First-principles data

Zn3SSe2 (I-4m2, tetragonal)
functional: HSE
volume: 22 Å³ per atom

Bi3SbO7 (P-1, triclinic), magnesium atom occupying a bismuth lattice site (Mg_Bi) (6-fold site), 1 in 12
functional: HSE
lattice constant a: 6.625 Å
lattice constant b: 6.938 Å
lattice constant c: 7.565 Å
mean distance from the doped site to its 6 nearest neighbours: 2.321 Å
change in volume per atom: -2.619 %

E-phase NiTiSi, neutral silicon vacancy (V_Si), 24-atom cell
functional: TM
density of states within about 0.4 eV of the Fermi level: 0.681 states/eV per atom

NiPd6Co2 (Fmmm, orthorhombic), (100) slab, 3.8 Å film
functional: GGA-PBEsol
magnetic moment: 0.8 μB per atom

Cr3Sn2Se8 (C2/m, monoclinic), neutral selenium vacancy (V_Se) (next to 2 Cr and 1 Sn), 26-atom cell
functional: GGA-PBEsol
density of states within about 0.4 eV of the Fermi level: 0.330 states/eV per atom
spin polarisation near the Fermi level: 38.77 %
net spin moment of the cell: 16.13 μB
largest spin moment on one atom: 2.796 μB

In2PAs (P-6m2, hexagonal), (11-20) slab, 7.7 Å film
functional: HSE
remark: doubtful: it includes the strain energy of another functional's geometry
surface energy: 0.3 J/m²

WHfMn2O8 (Cmmm, orthorhombic), (010) slab, 10.5 Å film
functional: HSE
remark: not the ground state
electron affinity: 5.1 eV

InAg2Sr2, thin film exposing the (101) face, about 9 Å thick (on the ordered crystal's own axes), with Ba for the outermost Sr
functional: HSE
work function: 2.4 eV

AlGaNAs (P2221, orthorhombic), (110) slab, 3.6 Å film
functional: r²SCAN+rVV10
ionization energy: 5.8 eV

MnSeTe (P3m1), sheet, 3 layers
functional: SCAN+rVV10
magnetic moment: 1.0 μB per atom

V2KBr5Cl (Cm, monoclinic)
functional: GGA-PBEsol
density of states within about 0.4 eV of the Fermi level: 0.680 states/eV per atom
spin polarisation near the Fermi level: 100 %
largest spin moment on one atom: 2.174 μB
energy of mixing from KV2Cl6 and KV2Br6 in the P-31m structure: 0.284 meV/atom

HgAg4Ge2S7 (Cc, monoclinic), manganese atom occupying a silver lattice site (Mn_Ag) (site 2 of 4), 1 in 8
functional: r²SCAN
substitution energy: -0.9 eV

YCaS2 (P4/mmm, tetragonal), (110) slab, 5.5 Å film
functional: r²SCAN
surface energy: 0.6 J/m²

AlGa2CuSr (I-4m2, tetragonal)
functional: r²SCAN
lattice constant a: 4.247 Å
lattice constant c: 10.93 Å

SiSTe (P21/c)
functional: rev-vdW-DF2
calculated band gap: 1.7 eV

Ga3IrY2 (P63/mmc, hexagonal), (10-10) slab, 9.4 Å film
functional: GGA-PBEsol
calculated band gap: 0.0 eV